Within harmonic transition-state theory on RPBE//rev-vdW-DF2, the reaction CFCCHC(CF2)O* → CF2CCHCCF* + O* on Al/Cu-terminated θ-CuAl2(101) is found to have a log10 of the reverse reaction rate per site in s⁻¹ at unit coverages and 300 °C of -3.8.